| Compound | Theory | Interfacial energy σ [J m-2] |
|---|---|---|
| PtGe deposited on Ga2AsP(110) | r2SCAN meta-GGA | 0.62 |
| Mo3Si deposited on CdZnTe2(001) | r2SCAN meta-GGA | 1.77 |
| Ta deposited on AlSb(110) | r2SCAN meta-GGA | 0.89 |
| V5Si3 deposited on Si(110), with interfacial P | r2SCAN meta-GGA | 1.26 |